First-principles data

When a neutral vacancy on the Zr sublattice (next to 3 Mg and 9 Zr) in Zr4Mg3 [#176] (supercell of 28 atoms) is calculated with PBEsol, the electronic density of states near the Fermi level (within about 0.4 eV) is 0.951 states/eV per atom.
When ZnY6Te3S2 [#12] is calculated with r2SCAN, the electronic density of states near the Fermi level (within about 0.4 eV) is 0.392 states/eV per atom.
When Ag3AuY2 [#99] is calculated with OFR2, the electronic density of states near the Fermi level (within about 0.4 eV) is 0.366 states/eV per atom.
We ran HSE12s on a neutral vacancy on the In sublattice in InSc2MgN [#123] (supercell of 30 atoms) and found that its electronic density of states near the Fermi level (within about 0.4 eV) is 0.307 states/eV per atom.
When neutral interstitial B in Rh3Y2Si [#166] (supercell of 24 atoms) is calculated with HISS, the electronic density of states near the Fermi level (within about 0.4 eV) is 0.319 states/eV per atom.
When an Au atom occupying a Pt lattice site (13-fold site) in AlPt6Mg5 [#71] (substituted fraction x = 1/12) is calculated with r2SCAN, the electronic density of states near the Fermi level (within about 0.4 eV) is 0.210 states/eV per atom.
We ran WC on rutile IrO2 and found that its electronic density of states near the Fermi level (within about 0.4 eV) is 0.471 states/eV per atom.
When ordered HfSe1.2Te0.8 [#8] is calculated with rVV10, the electronic density of states near the Fermi level (within about 0.4 eV) is 0.198 states/eV per atom.
We ran PBEsol on a Cd atom occupying an Al lattice site (next to 6 Al, 4 Pt and 4 Rh) in Al3NiPtRh [#99] (substituted fraction x = 1/12) and found that its electronic density of states near the Fermi level (within about 0.4 eV) is 0.373 states/eV per atom.
We ran LDA on a neutral vacancy on the vanadium sublattice in PdV2 [#227] (supercell of 24 atoms) (remark: doubtful: the average over energy may be far from the value at the Fermi level itself, and can even change the other way) and found that its electronic density of states near the Fermi level (within about 0.4 eV) is 1.033 states/eV per atom.
We ran r²SCAN+SOC on CuIr7 [#225] and found that its electronic density of states near the Fermi level (within about 0.4 eV) is 1.117 states/eV per atom.
We ran PBEsol on Mo substituting for Ta in TaNi [P4/nmm] (1 in 16) and found that its electronic density of states near the Fermi level (within about 0.4 eV) is 0.590 states/eV per atom.
We ran r²SCAN+SOC on RuSrGe3 [#194] and found that its electronic density of states near the Fermi level (within about 0.4 eV) is 0.359 states/eV per atom.
We ran r²SCAN+SOC on a neutral Pt vacancy (site 1 of 4) in Hf2Pt9Ga [P4/mmm] (24-atom cell) and found that its electronic density of states near the Fermi level (within about 0.4 eV) is 0.380 states/eV per atom.
We ran HSE06 on a neutral La vacancy (next to 6 La and 8 Mg) in Mg4La3Sc [P4/mmm] (32-atom cell) and found that its electronic density of states near the Fermi level (within about 0.4 eV) is 0.892 states/eV per atom.
We ran r2SCAN on Rh5IrW2 [#38] and found that its electronic density of states near the Fermi level (within about 0.4 eV) is 0.664 states/eV per atom, its Hill shear modulus is 157.0 GPa, its VRH-averaged elastic modulus E is 405.4 GPa, its ν (Hill average) is 0.291, its longitudinal wave speed cL in a polycrystal is 5.808 km/s and its shear sound speed (polycrystalline) is 3.151 km/s.